compound  system  method  remark  distance of the incident particle from the nearest target atom 25 fs into the simulation [Å]  distance of the incident particle from the nearest target atom 33.2 fs into the simulation [Å]  distance of the incident particle from the nearest target atom 42.1 fs into the simulation [Å]
Br/Si(100)-(2×1) (two Br per dimer, one on each atom)  one impact of a neutral 75 eV Ar atom, impinging along the normal 0.1 Å from the top atom (Br), path 0.10 Å from Br raised 2.1 Å above the top and 0.70 Å from Si at the top, 0 K substrate, depth positive below the host's top atom, negative above  r2SCAN molecular dynamics  one trajectory, not a mean  2.46  3.83  4.12